crystal; space group; system; method; ZT_max (n-type, T = 600 K, κph scaled from 300 K)
InCsAs4; C2, #5; temperature: 300; derived from AMSET without the carriers' screening of phonons (r²SCAN's bands fitted to HSE06's, with spin-orbit coupling), and from the phonons' Boltzmann equation (r²SCAN+rVV10); 0.66
Pd3As2Se4; C2/c, #15; temperature: 300; derived from AMSET without the carriers' screening of phonons (r²SCAN's bands fitted to HSE06's, with spin-orbit coupling), and from the phonons' Boltzmann equation (r²SCAN+rVV10); 0.54
Nb2SiTe4; P21/c; temperature: 300; derived from AMSET without the carriers' screening of phonons (r²SCAN's bands fitted to HSE06's, with spin-orbit coupling), and from the phonons' Boltzmann equation (r²SCAN+rVV10); 0.4
ScSeS; P-1, #2; -; derived from AMSET without the carriers' screening of phonons (r²SCAN's bands fitted to HSE06's, with spin-orbit coupling), and from the phonons' Boltzmann equation (r²SCAN); 0.65
AlGaIn2SiTe4; P-3m1, #164; -; derived from AMSET without the carriers' screening of phonons (r²SCAN's bands fitted to HSE06's, with spin-orbit coupling), and from the phonons' Boltzmann equation (r²SCAN+rVV10); 0.33
palladium dibromide (PdBr2); R-3, #148; -; derived from AMSET without the carriers' screening of phonons (r²SCAN's bands fitted to HSE06's, with spin-orbit coupling), and from the phonons' Boltzmann equation (r²SCAN+rVV10); 0.66
ZnHgMg2Sb4; P21, #4; temperature: 300; derived from AMSET without the carriers' screening of phonons (r²SCAN's bands fitted to HSE06's, with spin-orbit coupling), and from the phonons' Boltzmann equation (r²SCAN); 2.09
Re2WTe4; P-1, #2; temperature: 300; derived from AMSET without the carriers' screening of phonons (r²SCAN's bands fitted to HSE06's, with spin-orbit coupling), and from the phonons' Boltzmann equation (r²SCAN+rVV10); 0.56
Sn3TeSe2; Pnma, #62; temperature: 300; derived from AMSET without the carriers' screening of phonons (r²SCAN's bands fitted to HSE06's, with spin-orbit coupling), and from the phonons' Boltzmann equation (r²SCAN+rVV10); 0.63
Sn2NaCsSb2; P3m1, #156; temperature: 300; derived from AMSET without the carriers' screening of phonons (r²SCAN's bands fitted to HSE06's, with spin-orbit coupling), and from the phonons' Boltzmann equation (r²SCAN+rVV10); 1.97
GeSiTe3; R-3; temperature: 300; derived from AMSET without the carriers' screening of phonons (r²SCAN's bands fitted to HSE06's, with spin-orbit coupling), and from the phonons' Boltzmann equation (r²SCAN+rVV10); 2.48
InCsSb4; C2, #5; temperature: 300; derived from AMSET without the carriers' screening of phonons (r²SCAN's bands fitted to HSE06's, with spin-orbit coupling), and from the phonons' Boltzmann equation (r²SCAN+rVV10); 2.02
ordered Mg0.2Cd0.8Te; I-4m2, #119; -; derived from AMSET without the carriers' screening of phonons (r²SCAN's bands fitted to HSE06's, with spin-orbit coupling), and from the phonons' Boltzmann equation (r²SCAN+rVV10); 0.16
Bi4Al3InNa2K2Sb12; Pm, #6; temperature: 300; derived from AMSET without the carriers' screening of phonons (r²SCAN's bands fitted to HSE06's, with spin-orbit coupling), and from the phonons' Boltzmann equation (r²SCAN+rVV10); 1.69
BiSr4AsO; I4mm, #107; -; derived from AMSET without the carriers' screening of phonons (r²SCAN's bands fitted to HSE06's, with spin-orbit coupling), and from the phonons' Boltzmann equation (r²SCAN+rVV10); 0.16
CsInSb2As2; C2221; temperature: 300; derived from AMSET without the carriers' screening of phonons (r²SCAN's bands fitted to HSE06's, with spin-orbit coupling), and from the phonons' Boltzmann equation (r²SCAN+rVV10); 1.26
GaInTeSe; R3m, #160; temperature: 300; derived from AMSET without the carriers' screening of phonons (r²SCAN's bands fitted to HSE06's, with spin-orbit coupling), and from the phonons' Boltzmann equation (r²SCAN+rVV10); 0.33
Ga3Hg2Cu3Ge4Te16; P-4, #81; temperature: 300; derived from AMSET without the carriers' screening of phonons (r²SCAN's bands fitted to HSE06's, with spin-orbit coupling), and from the phonons' Boltzmann equation (r²SCAN); 0.92
CuHg2AlTe4; I-42m; temperature: 300; derived from AMSET without the carriers' screening of phonons (r²SCAN's bands fitted to HSE06's, with spin-orbit coupling), and from the phonons' Boltzmann equation (r²SCAN); 0.33
BaHfS3; Pnma; temperature: 300; derived from AMSET without the carriers' screening of phonons (r²SCAN's bands fitted to HSE06's, with spin-orbit coupling), and from the phonons' Boltzmann equation (r²SCAN+rVV10); 0.46
SnCu4P10; R3m, #160; temperature: 300; derived from AMSET without the carriers' screening of phonons (r²SCAN's bands fitted to HSE06's, with spin-orbit coupling), and from the phonons' Boltzmann equation (r²SCAN); 1.03
BaMgHgSb2; Pnma; temperature: 300; derived from AMSET without the carriers' screening of phonons (r²SCAN's bands fitted to HSE06's, with spin-orbit coupling), and from the phonons' Boltzmann equation (r²SCAN+rVV10); 1.65
Rb4ZnGa12Sb4P6; I-43m; temperature: 300; derived from AMSET without the carriers' screening of phonons (r²SCAN's bands fitted to HSE06's, with spin-orbit coupling), and from the phonons' Boltzmann equation (r²SCAN); 1.32
CuAu2TaTe4; P31; -; derived from AMSET without the carriers' screening of phonons (r²SCAN's bands fitted to HSE06's, with spin-orbit coupling), and from the phonons' Boltzmann equation (r²SCAN); 0.4
GaNaSb4; Pnma, #62; temperature: 300; derived from AMSET without the carriers' screening of phonons (r²SCAN's bands fitted to HSE06's, with spin-orbit coupling), and from the phonons' Boltzmann equation (r²SCAN+rVV10); 1.42
trithorium tetraphosphide (Th3P4); I-43d, #220; temperature: 300; derived from AMSET without the carriers' screening of phonons (r²SCAN's bands fitted to HSE06's, with spin-orbit coupling), and from the phonons' Boltzmann equation (r²SCAN); 0.39